Relaxed structures from a DFT study of Y on Ga's site at the threading edge (a-type) dislocation in GaN (P63mc)

They can include metastable forms and reference structures, such as a clean host or a free molecule. Learned potentials proposed many of the starting structures, and made any amorphous part.

The defect in the dipole's cell (Ga339N340Y), relaxed in r2SCAN:
680
Lattice="27.1075 0 -0.0001 1.6682 27.6389 -0.0003 0 0 10.3674" pbc="T T T"
Ga 16.166 0.23 0.001
Ga 19.528 0.185 0.003
Ga 22.933 0.307 0.003
Ga 12.753 0.444 0.002
Ga 26.318 0.448 0.001
Ga 2.599 0.604 0.001
Ga 5.981 0.714 0.001
Ga 9.347 0.651 0.001
Ga 17.872 2.914 -0.001
Ga 21.19 2.921 -0.001
Ga 14.538 3.012 -0.001
Ga 11.134 3.226 0
Ga 7.676 3.451 0
Ga 14.918 8.496 0
Ga 11.891 8.691 0
Ga 24.141 14.07 -0.001
Ga 22.589 16.752 0.002
Ga 25.541 17.049 0
Ga 1.439 17.25 0.002
Ga 4.494 17.379 0
Ga 7.579 17.41 -0.001
Ga 18.228 19.56 0.002
Ga 23.859 19.775 0.016
Ga 26.891 19.964 0.006
Ga 2.884 20.101 0.002
Ga 12.266 20.066 -0.001
Ga 6.02 20.169 0.001
Ga 9.157 20.159 0
Ga 17.376 22.507 0.007
Ga 24.974 22.615 0.006
Ga 14.109 22.729 0.004
Ga 28.227 22.766 0.002
Ga 4.377 22.876 0
Ga 7.621 22.913 -0.001
Ga 10.861 22.866 -0.001
Ga 19.489 25.058 0.012
Ga 23.02 25.235 0.004
Ga 16.024 25.306 0.003
Ga 26.402 25.364 0.002
Ga 2.652 25.51 0.001
Ga 12.633 25.512 0
Ga 5.988 25.616 0
Ga 9.301 25.621 0
Ga 21 19.234 0.109
Ga 21.864 22.559 0.082
N 18.019 8.402 1.947
N 21.153 8.389 1.947
N 14.916 8.508 1.947
N 24.289 8.467 1.946
N 27.389 8.629 1.943
N 11.887 8.711 1.942
N 3.292 8.849 1.93
N 9.052 9.111 1.9
N 6.107 9.221 1.884
N 16.552 11.248 1.938
N 19.603 11.164 1.938
N 22.669 11.204 1.939
N 25.704 11.365 1.94
N 13.554 11.452 1.938
N 1.592 11.583 1.936
N 10.627 11.755 1.926
N 4.532 11.854 1.92
N 7.597 11.925 1.919
N 21.124 13.935 1.928
N 18.091 13.969 1.927
N 24.124 14.102 1.936
N 15.109 14.19 1.934
N 27.109 14.329 1.939
N 2.987 14.548 1.934
N 12.15 14.459 1.934
N 9.124 14.628 1.932
N 6.044 14.656 1.932
N 19.605 16.641 1.904
N 22.564 16.82 1.929
N 16.643 16.903 1.929
N 25.527 17.075 1.94
N 13.687 17.188 1.935
N 1.427 17.269 1.941
N 4.488 17.39 1.94
N 7.579 17.42 1.94
N 10.658 17.355 1.938
N 18.223 19.542 1.896
N 20.968 19.553 1.921
N 23.861 19.809 1.943
N 15.309 19.913 1.932
N 26.891 19.977 1.945
N 2.883 20.105 1.946
N 12.26 20.076 1.941
N 6.017 20.171 1.946
N 9.154 20.162 1.945
N 21.657 22.432 1.945
N 17.364 22.527 1.933
N 16.177 0.197 1.971
N 19.531 0.15 1.971
N 22.929 0.27 1.965
N 12.755 0.417 1.969
N 26.316 0.413 1.962
N 2.596 0.572 1.964
N 9.347 0.63 1.971
N 5.981 0.694 1.97
N 17.874 2.892 1.963
N 21.188 2.895 1.963
N 14.542 2.985 1.966
N 24.541 3 1.96
N 0.806 3.142 1.961
N 11.136 3.196 1.97
N 4.219 3.319 1.966
N 7.678 3.44 1.981
N 19.545 5.617 1.957
N 16.286 5.662 1.959
N 22.807 5.652 1.956
N 12.991 5.795 1.965
N 26.098 5.766 1.956
N 2.32 5.931 1.959
N 9.592 6.066 1.976
N 5.74 6.205 1.969
N 24.948 22.594 1.96
N 14.108 22.719 1.958
N 28.224 22.751 1.956
N 4.375 22.863 1.955
N 7.618 22.903 1.955
N 10.857 22.857 1.954
N 19.521 24.998 1.986
N 23.012 25.185 1.968
N 16.013 25.294 1.969
N 26.4 25.331 1.962
N 2.65 25.483 1.96
N 12.63 25.491 1.963
N 5.985 25.595 1.961
N 9.299 25.603 1.963
Y 19.412 21.431 2.383
Ga 19.526 2.009 2.593
Ga 16.194 2.056 2.593
Ga 22.889 2.108 2.593
Ga 26.26 2.245 2.593
Ga 12.799 2.258 2.596
Ga 2.548 2.411 2.595
Ga 9.372 2.485 2.6
Ga 5.966 2.553 2.598
Ga 17.904 4.737 2.592
Ga 21.181 4.74 2.591
Ga 14.61 4.829 2.593
Ga 24.48 4.835 2.591
Ga 0.699 4.973 2.59
Ga 11.241 5.032 2.599
Ga 4.099 5.157 2.593
Ga 7.719 5.298 2.638
Ga 16.43 7.502 2.594
Ga 19.58 7.457 2.592
Ga 22.744 7.493 2.592
Ga 13.321 7.624 2.595
Ga 25.896 7.599 2.592
Ga 1.886 7.747 2.591
Ga 10.291 7.838 2.599
Ga 4.874 7.952 2.589
Ga 18.052 10.236 2.591
Ga 21.145 10.223 2.591
Ga 14.99 10.346 2.592
Ga 24.232 10.303 2.592
Ga 27.275 10.467 2.591
Ga 11.989 10.555 2.59
Ga 3.16 10.681 2.586
Ga 9.069 10.915 2.591
Ga 6.078 10.997 2.586
Ga 19.597 12.987 2.587
Ga 22.665 13.027 2.59
Ga 16.541 13.076 2.588
Ga 25.683 13.201 2.59
Ga 13.552 13.294 2.587
Ga 1.564 13.421 2.588
Ga 10.593 13.574 2.59
Ga 4.542 13.659 2.59
Ga 7.578 13.723 2.59
Ga 21.123 15.739 2.587
Ga 18.055 15.781 2.579
Ga 24.119 15.931 2.587
Ga 15.088 16.028 2.585
Ga 27.092 16.168 2.59
Ga 12.128 16.291 2.588
Ga 2.99 16.37 2.591
Ga 9.105 16.446 2.591
Ga 6.042 16.473 2.591
Ga 19.573 18.42 2.565
Ga 22.486 18.649 2.583
Ga 16.687 18.747 2.58
Ga 25.435 18.912 2.594
Ga 13.74 19.029 2.585
Ga 1.371 19.099 2.592
Ga 4.468 19.217 2.591
Ga 7.585 19.247 2.59
Ga 10.688 19.184 2.59
Ga 23.352 21.597 2.575
Ga 15.708 21.723 2.577
Ga 26.639 21.795 2.587
Ga 2.778 21.932 2.588
Ga 12.448 21.902 2.585
Ga 6.007 22.001 2.589
Ga 9.226 21.992 2.588
Ga 21.352 24.245 2.589
Ga 17.643 24.305 2.596
Ga 24.758 24.419 2.591
Ga 14.269 24.546 2.586
Ga 28.12 24.578 2.59
Ga 4.343 24.696 2.59
Ga 7.642 24.738 2.59
Ga 10.937 24.69 2.589
Ga 19.513 26.9 2.594
Ga 22.931 27.022 2.593
Ga 16.083 27.123 2.596
Ga 26.327 27.162 2.593
Ga 2.606 27.316 2.592
Ga 12.678 27.332 2.593
Ga 5.978 27.438 2.592
Ga 9.319 27.448 2.593
Ga 7.547 8.415 2.718
N 21.183 4.756 4.549
N 24.476 4.854 4.547
N 0.689 4.994 4.548
N 16.436 7.499 4.539
N 19.582 7.458 4.54
N 22.741 7.494 4.538
N 13.334 7.615 4.536
N 25.885 7.596 4.535
N 1.86 7.734 4.528
N 10.315 7.814 4.529
N 4.831 7.923 4.515
N 7.533 8.126 4.519
N 18.049 10.226 4.533
N 21.146 10.215 4.533
N 14.983 10.329 4.532
N 24.236 10.291 4.533
N 27.279 10.448 4.531
N 11.976 10.534 4.531
N 3.163 10.663 4.524
N 9.049 10.866 4.511
N 6.087 10.96 4.501
N 19.593 12.974 4.525
N 22.673 13.013 4.527
N 16.528 13.059 4.525
N 25.698 13.179 4.529
N 13.534 13.273 4.529
N 1.578 13.4 4.529
N 10.574 13.546 4.523
N 4.553 13.637 4.52
N 7.573 13.701 4.518
N 21.126 15.724 4.516
N 18.049 15.764 4.51
N 24.14 15.901 4.523
N 15.082 16.012 4.524
N 27.104 16.147 4.532
N 12.115 16.267 4.528
N 3 16.354 4.531
N 9.098 16.43 4.528
N 6.044 16.458 4.529
N 19.592 18.412 4.48
N 22.528 18.594 4.502
N 16.706 18.734 4.517
N 25.435 18.894 4.536
N 13.742 19.007 4.53
N 1.371 19.087 4.538
N 4.469 19.21 4.537
N 7.585 19.24 4.537
N 10.687 19.172 4.535
N 23.348 21.589 4.543
N 26.628 21.798 4.549
N 2.772 21.938 4.547
N 12.453 21.904 4.545
N 6.006 22.007 4.546
N 9.229 21.997 4.545
N 19.53 2.032 4.557
N 16.191 2.081 4.559
N 22.887 2.132 4.553
N 12.797 2.286 4.561
N 26.257 2.275 4.552
N 2.546 2.441 4.558
N 9.368 2.509 4.569
N 5.966 2.574 4.567
N 14.614 4.847 4.553
N 17.907 4.751 4.551
N 11.242 5.057 4.562
N 4.091 5.181 4.557
N 7.701 5.312 4.592
N 18.961 21.354 4.568
N 15.705 21.724 4.55
N 21.307 24.239 4.559
N 17.7 24.343 4.571
N 24.743 24.44 4.558
N 14.278 24.574 4.554
N 28.114 24.6 4.553
N 4.342 24.715 4.552
N 10.94 24.709 4.553
N 7.643 24.755 4.552
N 19.517 26.931 4.567
N 22.924 27.041 4.559
N 16.087 27.147 4.564
N 26.323 27.191 4.555
N 2.605 27.345 4.555
N 12.676 27.36 4.56
N 5.979 27.462 4.557
N 9.318 27.47 4.559
Ga 18.281 19.656 5.135
Ga 16.168 0.228 5.185
Ga 19.529 0.183 5.186
Ga 22.929 0.3 5.187
Ga 12.755 0.441 5.186
Ga 26.317 0.447 5.185
Ga 2.599 0.604 5.184
Ga 5.981 0.714 5.184
Ga 9.348 0.65 5.185
Ga 17.873 2.913 5.183
Ga 21.19 2.921 5.183
Ga 14.539 3.011 5.183
Ga 24.54 3.027 5.182
Ga 0.805 3.172 5.181
Ga 11.135 3.225 5.184
Ga 4.219 3.354 5.18
Ga 7.676 3.451 5.183
Ga 19.547 5.628 5.181
Ga 16.29 5.672 5.18
Ga 22.806 5.666 5.179
Ga 12.996 5.806 5.177
Ga 26.093 5.778 5.176
Ga 2.313 5.943 5.169
Ga 9.59 6.083 5.173
Ga 5.753 6.245 5.164
Ga 18.02 8.397 5.182
Ga 21.154 8.387 5.181
Ga 14.919 8.497 5.184
Ga 24.288 8.461 5.181
Ga 27.383 8.614 5.18
Ga 11.891 8.691 5.184
Ga 3.279 8.827 5.176
Ga 9.012 9.053 5.168
Ga 6.124 9.168 5.157
Ga 16.542 11.236 5.182
Ga 19.6 11.155 5.182
Ga 22.673 11.192 5.183
Ga 25.712 11.345 5.181
Ga 13.543 11.434 5.18
Ga 1.599 11.561 5.178
Ga 10.603 11.726 5.177
Ga 4.547 11.828 5.175
Ga 7.591 11.901 5.175
Ga 21.123 13.921 5.182
Ga 18.079 13.959 5.179
Ga 24.139 14.074 5.182
Ga 15.096 14.178 5.177
Ga 27.123 14.305 5.181
Ga 12.131 14.436 5.179
Ga 3.002 14.527 5.181
Ga 6.048 14.641 5.18
Ga 9.114 14.611 5.18
Ga 19.59 16.638 5.179
Ga 22.583 16.768 5.184
Ga 16.648 16.913 5.168
Ga 25.538 17.05 5.185
Ga 13.68 17.168 5.178
Ga 1.437 17.25 5.185
Ga 10.654 17.34 5.182
Ga 4.494 17.379 5.184
Ga 7.58 17.411 5.183
Ga 23.85 19.779 5.197
Ga 15.338 19.896 5.171
Ga 26.886 19.965 5.189
Ga 2.883 20.101 5.186
Ga 12.275 20.067 5.181
Ga 6.021 20.169 5.184
Ga 9.16 20.159 5.183
Ga 17.503 22.464 5.155
Ga 24.948 22.61 5.194
Ga 14.138 22.726 5.167
Ga 28.221 22.765 5.185
Ga 4.376 22.875 5.183
Ga 7.624 22.912 5.182
Ga 10.869 22.865 5.18
Ga 19.495 25.055 5.195
Ga 23.007 25.213 5.203
Ga 16.032 25.294 5.188
Ga 26.398 25.361 5.189
Ga 2.651 25.509 5.185
Ga 12.637 25.509 5.183
Ga 5.988 25.615 5.184
Ga 9.303 25.62 5.183
Ga 20.996 19.285 5.327
Ga 21.765 22.508 5.314
N 22.931 0.275 7.149
N 26.316 0.414 7.146
N 2.597 0.573 7.148
N 17.873 2.893 7.147
N 21.189 2.898 7.146
N 14.542 2.985 7.15
N 24.541 3.002 7.144
N 0.806 3.142 7.144
N 19.545 5.617 7.14
N 16.286 5.662 7.143
N 22.807 5.654 7.14
N 12.991 5.795 7.148
N 26.099 5.766 7.14
N 2.32 5.931 7.143
N 18.019 8.402 7.131
N 21.153 8.39 7.131
N 14.916 8.509 7.13
N 24.289 8.468 7.13
N 27.39 8.628 7.127
N 11.887 8.712 7.125
N 3.292 8.849 7.113
N 9.053 9.111 7.084
N 6.108 9.221 7.068
N 19.603 11.166 7.122
N 22.668 11.206 7.123
N 16.552 11.25 7.122
N 25.705 11.363 7.124
N 13.555 11.454 7.122
N 1.593 11.583 7.12
N 10.627 11.755 7.11
N 4.533 11.854 7.104
N 7.597 11.925 7.103
N 21.122 13.941 7.113
N 18.092 13.976 7.111
N 24.129 14.094 7.119
N 15.112 14.193 7.117
N 27.111 14.327 7.123
N 2.989 14.548 7.118
N 12.151 14.458 7.118
N 9.124 14.628 7.116
N 6.045 14.656 7.116
N 19.6 16.668 7.095
N 22.581 16.801 7.111
N 16.65 16.909 7.103
N 25.533 17.072 7.125
N 13.688 17.187 7.119
N 1.431 17.268 7.125
N 4.49 17.39 7.124
N 7.581 17.42 7.123
N 10.66 17.355 7.122
N 21.015 19.53 7.129
N 18.222 19.587 7.086
N 23.883 19.807 7.126
N 15.305 19.908 7.112
N 26.902 19.977 7.128
N 2.887 20.105 7.129
N 12.26 20.077 7.124
N 6.019 20.171 7.129
N 9.154 20.163 7.128
N 17.385 22.497 7.143
N 24.966 22.592 7.145
N 14.095 22.73 7.127
N 28.231 22.752 7.138
N 4.377 22.864 7.138
N 7.619 22.903 7.137
N 10.855 22.859 7.136
N 26.4 25.332 7.147
N 2.651 25.483 7.144
N 12.632 25.491 7.147
N 5.985 25.596 7.145
N 9.299 25.603 7.146
N 16.178 0.198 7.156
N 19.532 0.157 7.154
N 12.759 0.41 7.153
N 9.348 0.63 7.154
N 5.981 0.694 7.154
N 11.138 3.194 7.154
N 4.219 3.319 7.15
N 7.678 3.44 7.165
N 9.593 6.065 7.16
N 5.74 6.204 7.153
N 21.739 22.457 7.153
N 19.522 25.016 7.169
N 23.01 25.195 7.16
N 16.03 25.27 7.153
Ga 19.615 18.469 7.743
Ga 23.354 21.596 7.747
Ga 19.527 2.012 7.776
Ga 16.193 2.056 7.777
Ga 22.89 2.11 7.776
Ga 26.26 2.246 7.776
Ga 12.801 2.254 7.78
Ga 2.549 2.411 7.778
Ga 9.372 2.485 7.783
Ga 5.966 2.553 7.781
Ga 17.903 4.737 7.776
Ga 21.181 4.742 7.775
Ga 14.61 4.829 7.776
Ga 24.481 4.836 7.774
Ga 0.699 4.973 7.774
Ga 11.242 5.031 7.783
Ga 4.099 5.157 7.777
Ga 7.719 5.298 7.821
Ga 16.43 7.502 7.777
Ga 19.58 7.458 7.776
Ga 22.744 7.493 7.775
Ga 13.321 7.625 7.779
Ga 25.896 7.599 7.775
Ga 1.886 7.747 7.775
Ga 10.292 7.838 7.782
Ga 4.874 7.951 7.773
Ga 18.052 10.237 7.775
Ga 21.145 10.223 7.775
Ga 14.991 10.347 7.775
Ga 24.232 10.303 7.776
Ga 27.276 10.465 7.774
Ga 11.989 10.556 7.774
Ga 3.16 10.681 7.77
Ga 9.07 10.915 7.774
Ga 6.078 10.997 7.769
Ga 19.597 12.989 7.77
Ga 22.664 13.03 7.773
Ga 16.544 13.079 7.77
Ga 25.686 13.197 7.773
Ga 13.553 13.295 7.77
Ga 1.566 13.42 7.771
Ga 10.594 13.573 7.773
Ga 4.543 13.658 7.773
Ga 7.579 13.723 7.774
Ga 18.062 15.789 7.763
Ga 21.121 15.75 7.764
Ga 24.128 15.92 7.769
Ga 15.092 16.028 7.766
Ga 27.097 16.166 7.773
Ga 12.129 16.289 7.772
Ga 2.993 16.37 7.775
Ga 9.106 16.446 7.774
Ga 6.043 16.472 7.775
Ga 22.512 18.632 7.759
Ga 16.67 18.727 7.756
Ga 25.447 18.911 7.775
Ga 13.733 19.025 7.77
Ga 1.377 19.098 7.775
Ga 4.47 19.217 7.774
Ga 7.586 19.247 7.774
Ga 10.686 19.184 7.773
Ga 15.627 21.72 7.759
Ga 26.646 21.796 7.765
Ga 2.781 21.932 7.771
Ga 12.435 21.903 7.767
Ga 6.008 22.001 7.772
Ga 9.224 21.993 7.771
Ga 21.328 24.202 7.77
Ga 17.691 24.312 7.779
Ga 24.75 24.417 7.766
Ga 14.271 24.551 7.773
Ga 28.12 24.578 7.772
Ga 4.343 24.697 7.773
Ga 7.642 24.739 7.773
Ga 10.937 24.692 7.773
Ga 19.519 26.905 7.776
Ga 22.931 27.023 7.772
Ga 16.089 27.112 7.776
Ga 26.327 27.163 7.775
Ga 2.606 27.316 7.776
Ga 12.678 27.332 7.777
Ga 5.978 27.439 7.775
Ga 9.319 27.449 7.776
Ga 7.547 8.415 7.902
Ga 18.614 21.245 7.912
N 19.53 2.033 9.742
N 16.191 2.082 9.743
N 22.889 2.136 9.737
N 12.797 2.288 9.744
N 26.257 2.276 9.736
N 2.547 2.441 9.741
N 14.613 4.848 9.737
N 17.907 4.751 9.734
N 21.183 4.757 9.732
N 24.476 4.855 9.73
N 0.689 4.994 9.732
N 11.241 5.058 9.746
N 4.092 5.182 9.741
N 16.436 7.499 9.723
N 19.582 7.458 9.723
N 22.741 7.494 9.722
N 13.334 7.614 9.719
N 25.885 7.596 9.718
N 1.86 7.734 9.712
N 10.315 7.814 9.712
N 4.831 7.923 9.699
N 7.533 8.125 9.703
N 18.048 10.225 9.716
N 21.146 10.214 9.717
N 14.982 10.328 9.716
N 24.236 10.29 9.716
N 27.28 10.447 9.715
N 11.975 10.532 9.714
N 3.163 10.663 9.708
N 9.048 10.865 9.695
N 6.087 10.959 9.684
N 19.593 12.973 9.708
N 22.674 13.012 9.71
N 16.525 13.055 9.708
N 25.7 13.176 9.713
N 13.531 13.269 9.711
N 1.578 13.4 9.713
N 10.572 13.545 9.707
N 4.553 13.637 9.704
N 7.573 13.7 9.702
N 21.127 15.722 9.695
N 18.039 15.758 9.694
N 24.146 15.895 9.707
N 15.071 16.002 9.705
N 27.106 16.146 9.716
N 12.11 16.265 9.711
N 3.001 16.353 9.714
N 9.096 16.429 9.712
N 6.043 16.458 9.712
N 19.576 18.402 9.655
N 22.547 18.579 9.691
N 16.664 18.707 9.684
N 25.44 18.893 9.72
N 13.727 19.003 9.713
N 1.374 19.086 9.722
N 4.469 19.21 9.721
N 7.583 19.24 9.72
N 10.681 19.171 9.718
N 23.381 21.588 9.732
N 15.649 21.718 9.718
N 26.64 21.797 9.732
N 2.775 21.938 9.731
N 12.439 21.905 9.727
N 6.006 22.007 9.729
N 9.224 21.997 9.729
N 21.318 24.257 9.748
N 17.693 24.353 9.743
N 24.748 24.442 9.74
N 14.273 24.573 9.74
N 28.116 24.6 9.736
N 4.342 24.716 9.736
N 10.937 24.71 9.736
N 7.642 24.755 9.735
N 22.927 27.055 9.741
N 16.084 27.152 9.743
N 26.325 27.194 9.738
N 2.605 27.346 9.738
N 12.675 27.361 9.743
N 5.979 27.463 9.741
N 9.317 27.471 9.743
N 9.368 2.51 9.752
N 5.966 2.575 9.751
N 7.701 5.312 9.776
N 18.819 21.324 9.786
N 19.517 26.932 9.753
Ga 5.753 6.246 10.348
Ga 6.123 9.168 10.341
Ga 24.541 3.029 10.366
Ga 0.805 3.173 10.365
Ga 4.219 3.354 10.364
Ga 19.547 5.628 10.364
Ga 16.29 5.672 10.364
Ga 22.806 5.666 10.363
Ga 12.996 5.806 10.361
Ga 26.094 5.779 10.36
Ga 2.314 5.943 10.353
Ga 9.589 6.083 10.356
Ga 18.02 8.397 10.366
Ga 21.154 8.386 10.365
Ga 24.288 8.461 10.364
Ga 27.383 8.613 10.364
Ga 3.279 8.827 10.36
Ga 9.012 9.053 10.352
Ga 16.541 11.233 10.366
Ga 19.599 11.153 10.366
Ga 22.673 11.191 10.366
Ga 25.713 11.344 10.365
Ga 13.541 11.432 10.364
Ga 1.6 11.561 10.362
Ga 10.602 11.725 10.361
Ga 4.547 11.827 10.359
Ga 7.591 11.9 10.359
Ga 21.124 13.918 10.364
Ga 18.076 13.953 10.363
Ga 15.091 14.172 10.362
Ga 27.124 14.304 10.364
Ga 12.129 14.434 10.363
Ga 3.003 14.527 10.365
Ga 6.048 14.641 10.364
Ga 9.113 14.61 10.364
Ga 19.585 16.622 10.355
Ga 16.631 16.894 10.365
Ga 13.674 17.165 10.362
Ga 10.651 17.34 10.366
Ga 15.317 19.889 10.364
